First-principles data

Calculations on AuCu4In (F-43m, No. 216) with HSEsol (remark: without LO-TO splitting) yield a highest zone-center phonon frequency of 313 cm-1.
With PBEsol, we obtain for Co2PbSn3 (Fmm2, No. 42) (at 4 GPa) (remark: without LO-TO splitting) a highest zone-center phonon frequency of 232 cm-1.
With PET-OMat-S (machine-learned potential), we obtain for ScCoIr2B2 (Cccm) (remark: without LO-TO splitting) a highest zone-center phonon frequency of 807 cm-1.
Calculations on CoHf2 (P-3m1, No. 164) with PBEsol (remark: without LO-TO splitting) yield a highest zone-center phonon frequency of 168 cm-1.
With r²SCAN, we obtain for GaAlBAs3 (P3m1) (remark: without LO-TO splitting) a highest zone-center phonon frequency of 634 cm-1.
With GAM, we obtain for ordered AlAs0.2Sb0.8 (R3m, No. 160) (remark: without LO-TO splitting) a highest zone-center phonon frequency of 342 cm-1.
Calculations on ordered Sn0.375Ge0.25Si0.375 (P3m1, No. 156) (at 1 GPa) with GFN1-xTB (tight binding) (remark: without LO-TO splitting) yield a highest zone-center phonon frequency of 374 cm-1.
Calculations on BaCdCu (P-6m2, No. 187) with vdW-DF2 (remark: without LO-TO splitting) yield a highest zone-center phonon frequency of 110 cm-1.
Calculations on TiNbC2 (P-6m2) with PBEsol (remark: without LO-TO splitting) yield a highest zone-center phonon frequency of 663 cm-1.
Calculations on HgSeSnTe (Cm, No. 8) with PET-MAD-S 1.6 (machine-learned potential) (remark: without LO-TO splitting) yield a highest zone-center phonon frequency of 159 cm-1.
With PBEsol, we obtain for Ir2MoRu4W (Amm2, No. 38) (remark: without LO-TO splitting) a highest zone-center phonon frequency of 246 cm-1.
Calculations on Cu2Zr3 (I4/mmm, No. 139) with r²SCAN (remark: without LO-TO splitting) yield a highest zone-center phonon frequency of 225 cm-1.
With HSE06, we obtain for TaIr (P4/mmm) (remark: without LO-TO splitting) a highest zone-center phonon frequency of 179 cm-1.
With PBEsol, we obtain for Cr4Ga (I4/m, No. 87) (remark: without LO-TO splitting) a highest zone-center phonon frequency of 344 cm-1.
With HSE06, we obtain for CuGaSnTe4 (I-4) (on the lattice of CuAlSnTe4) (remark: without LO-TO splitting) a highest zone-center phonon frequency of 203 cm-1.
Calculations on AsAuCa (P63mc, No. 186) with PBEsol (remark: without LO-TO splitting) yield a highest zone-center phonon frequency of 224 cm-1.